Computed values

With HSE06 ΔSCF on r2SCAN+rVV10 geometries, we obtain for a C atom (bonded to 3 H and Si; one of 3 alike) of intact adsorbed SiHMe3 on bare Si(100), with buckled dimers (p(2×2)) (coverage 0.85 per nm²) (remark: its lab check passed, but had no case like this) a binding energy E_b of the carbon 1s level with respect to the vacuum level of the surface without adsorbates (calibrated to one measured line) of 289.56 eV.
With HSE06 + Boltzmann transport with a constant relaxation time, we obtain for Li2Si (#166) (relaxed using the r2SCAN functional) (remark: the same calculation in r2SCAN missed its lab check on Hall coefficients for a constant mean free path; so anisotropic that a polycrystal's value can lie far from the mean) a low-field ordinary Hall constant at 295 K for a field applied along the a direction (positive if hole-like) of -3.69 ×10⁻¹⁰ m³/C, a low-field ordinary Hall coeff. (295 K, B ∥ c, n-type negative) of -0.757 ×10⁻¹⁰ m³/C and a directionally averaged low-field Hall coefficient R_0 at T = 295 K of -2.71 ×10⁻¹⁰ m³/C.
Calculations on an O atom (bonded to 1 In and 2 Ga; 3.11 Å from the defect) (the lower in coupling of 2 such) at an O vacancy holding one H (charge -1; as H on metal; the missing O was bonded to 3 In and 1 Zn; nearest metals Zn at 1.6 Å, In at 1.9 Å, In at 2.4 Å, In at 2.4 Å and Ga at 3.5 Å) in amorphous form of InGaZnO4 with HSE06 on r2SCAN geometries (remark: such values missed their lab check; a learned potential made the glass; metals trap two of the electrons, and in HSE06 such forms are almost never as stable as charge +1) yield a C_Q (e²qQ/h) of ¹⁷O of 5.35 MHz.
With HSE06 on r2SCAN geometries, we obtain for an O atom (bonded to 3 In and 1 Ga at 1.87 to 2.64 Å) in amorphous In-Ga oxide (In:Ga = 2:1) (defect-free, quenched sample 2) (remark: such values missed their lab check; a learned potential made the glass) a C_Q (e²qQ/h) of ¹⁷O of 3.35 MHz.
With r2SCAN+rVV10, we obtain for the reaction [C5H4N]* + Hf(NMe2)4 → NMe2* + [C5H4N]Hf(NMe2)3* (Hf(NMe2)4 = tetrakis(dimethylamido)hafnium) at a full inhibitor layer of pyridine (bound by pyridine → C5H4N* + ½ H2; 4.7 per nm²), less one molecule per cell, on bare Cu(111) (1.48 nm² cell) (remark: not checked against measurements; from a constrained structure, not a true saddle) an E_TS − E(separated reactants) of 1.24 eV and an activation barrier relative to the adsorbed state of 2.23 eV.
Calculations on gaseous SnMe(OMe) (name: methoxo(methyl)tin) with ωB97M-V//ωB97X-D3(BJ) yield a ΔE for cation relaxation from the neutral equilibrium structure of -0.31 eV and a change in anion energy upon geometry optimization from the neutral structure of -0.11 eV.
With DFT (r2SCAN), we obtain for an In atom (bonded to 5 O; 3.92 Å from the defect) at an O vacancy holding one H (charge -1; as H on metal; the missing O was bonded to 1 In, 1 Ga and 1 Zn; nearest metals Ga at 1.4 Å, In at 1.8 Å, Zn at 2.2 Å, In at 3.2 Å and Zn at 3.3 Å) in amorphous oxide with a metal composition of In:Ga:Zn = 4:2:3 (remark: not checked against measurements; a learned potential made the glass; it may ionize in a larger cell; metals trap two of the electrons, and in HSE06 such forms are almost never as stable as charge +1; without the cell's charged background, about 0.2 eV higher per unit of positive charge; with the core hole its sign may differ) an initial-state In 1s binding energy relative to the average for indium in the defect-free film of -0.09 eV and an initial-state In 1s core-level binding energy shift relative to the same atom in the defect-free structure of 0.03 eV.
With LAK on r2SCAN geometries, we obtain for an O atom (bonded to 1 In, 1 Ga and 1 Zn; 3.14 Å from the defect) at interstitial H (charge +1; as a hydroxyl; nearest metals Ga at 2.4 Å, In at 2.7 Å, In at 2.7 Å, Ga at 3.0 Å and Zn at 3.3 Å) in amorphous In-Ga-Zn oxide (In:Ga:Zn = 1:3:2) (remark: such values missed their lab check; a learned potential made the glass) a C_Q (e²qQ/h) of ¹⁷O of 5.78 MHz.
With LDA on r2SCAN+rVV10 geometries, we obtain for the magnesium–oxygen vacancy pair (Mg on the Ti site) located at the 180° (100) domain boundary in tetragonal PbTiO3 (a and b held at SrTiO3 values, defect charge 0, coordinates (0.5, 0.5, 0.5) and (0.5, 0.5, 0) referred to the paraelectric parent cell, one complex in 65 Å² of wall, propagation under a planar-wall constraint) (remark: not checked against measurements; may not be converged with the cell's length) a pristine-wall migration barrier for the same area of wall of 0.360 eV.
Calculations on solid Ti(C7H7)(C5H5) (C7H7 has SMILES C1=CC=C[CH-]C=C1) (molecular crystal, space group Pnma, 4 formula units per primitive cell, hypothetical packing copied from the Zr analogue) with rev-vdW-DF2 (remark: this method missed its lab check on differences between like compounds; melting and decomposition are ignored; this method overstates metal-organics' vapor pressures, on average over tenfold; this functional's sublimation energies depend on the pseudopotentials) yield a log₁₀[p_vap(25 °C)/Pa] of -2.2, a log₁₀[p_vap(75 °C)/Pa] of 0.2, a log₁₀[p_vap(125 °C)/Pa] of 2.0, a log₁₀[p_vap(175 °C)/Pa] of 3.4 and a sublimation point at 1 Torr of 402 K.
With r2SCAN+rVV10, we obtain for fluorinated monoclinic ZrO2(001), with 7.5 bridging F per nm², after adsorbing 0.9 HF per nm² (1.07 nm² cell) a mean net atomic charge (Bader) of added H with 1 O neighbors of 0.63 e and a d(H-O), mean for added H bonded to 1 O of 0.966 Å.
With transition-state theory on ωB97M-V//r2SCAN+rVV10, we obtain for the ligand transfer F* + HI → I* + HF, which hands I to a top In atom (originally bonded to 3 O and 3 F) on F-terminated bixbyite In2O3(111) (3.4 F nm⁻²) (1.78 nm² slab cell) (remark: r2SCAN+rVV10 missed its lab check on barriers) a log10 of the rate per vacant site in s⁻¹ for barrier crossing from the gas phase, 1 Torr and 150 °C of -2.7, a log10 of the rate per vacant site in s⁻¹ for barrier crossing from the gas phase, 1 Torr and 250 °C of -1.7, a log10 of the rate per vacant site in s⁻¹ for barrier crossing from the gas phase, 1 Torr and 350 °C of -1.0, a log10 k (k in s⁻¹) at 150 °C, starting from the adsorbed state of 4.1, a log10 k (k in s⁻¹) at 250 °C, starting from the adsorbed state of 5.6 and a log10 k (k in s⁻¹) at 350 °C, starting from the adsorbed state of 6.6.
Calculations on the gas-phase ion-pair formation e⁻ + GeMe3(NEt2) → GeMe3⁻ + NEt2⁺ (rearranged) + e⁻ with ωB97M-V//ωB97X-D3(BJ) (remark: not checked against measurements) yield a reaction threshold energy from thermochemistry at 0 K of 7.05 eV.
With LAK, we obtain for W3CoB3 (#63) (r²SCAN geometry, a < b < c setting) a v_F (Fermi-surface average) of 3.63 ×10⁵ m/s.
Calculations on the reaction Ge2H6 → GeH3* + GeH3* on Ge(100)-2×1:H, with a single H on every dimer atom (in-plane cell area 1.28 nm²) with r2SCAN+rVV10 yield a length of the new Ge-Ge bond in the product (shorter of two) of 2.41 Å and a length of the new Ge-Ge bond in the product (longer of two) of 2.42 Å.
Calculations on an isolated B⁰–Cd⁰ atom pair (pair energy minus the sum of the isolated-atom energies, lowest state found) with scalar-relativistic r2SCAN (remark: not checked against measurements) yield a potential energy of interaction with the atoms 0.9 Å apart of 65.09 eV, a potential energy of interaction with the atoms 1 Å apart of 41.28 eV, a potential energy of interaction with the atoms 1.1 Å apart of 26.82 eV, a potential energy of interaction with the atoms 1.2 Å apart of 17.62 eV, a potential energy of interaction with the atoms 1.3 Å apart of 11.56 eV and a potential energy of interaction with the atoms 1.4 Å apart of 7.495 eV.